Calculated properties

At the r2SCAN level, Ni5Si3 (P63/mcm, #193) shows a r2SCAN square-wire resistivity ρ (w = 8 nm, T = 300 K, any SOC correction included) of 34.8 μΩ cm, a Drude relaxation time at room temperature of 11.8 fs, a ρ_ph(77 K) from Ziman's formula (r2SCAN, with any SOC correction) of 5.06 μΩ cm, a r2SCAN plasma frequency of 3.65 eV, a r2SCAN phonon-limited temperature coefficient of resistivity α at room temperature with any correction for spin-orbit coupling of 0.366 % per K and a ratio of worst-direction to best-direction resistivity in r2SCAN, after any SOC correction of 1.84.
At the r2SCAN level, MnFe2Ga3 (P4/mmm) shows a bulk elastic modulus of 124 GPa.
According to r2SCAN, YNbN2 (P63/mmc, #194) has a phonon mean free path at 50% cumulative lattice thermal conductivity at room temperature (BTE, r2SCAN) of 155.2 nm and a four-phonon scattering fraction for heat-carrying modes at room temperature from the Boltzmann transport equation with r2SCAN of 9.3 %.
At the GW (G0W0@r²SCAN) level, Na2ZnBr4 (Pnma, #62) (start: r²SCAN) shows a calculated bandgap of 6.7 eV.
At the r2SCAN level, a (201) slab of Ta2CrB2 (P4/mbm, #127) (NM calculation) shows a surface energy per unit area of 3.5 J/m2.
At the r2SCAN level, a (114) slab of TiCo4Ga3 (I4/mmm, #139) shows a surface energy per unit area of 2.0 J/m2.
At the HSE06 level, BaZn7O8 (P3m1, #156) shows a volume of 13 A^3/atom.
At the r2SCAN level, Cd5SeS4 (R3m, #160) shows an e-ph coupling parameter for 0.1 doped holes per atom using the r²SCAN functional of 0.17, a logarithmic average phonon frequency ω_log at 0.1 holes per atom in r2SCAN of 7.9 meV, a r2SCAN superconducting transition temperature from anisotropic theory with 0.1 holes per atom of 0.0 K and a superconducting T_c at 0.1 holes/atom (r2SCAN) of 0.0 K.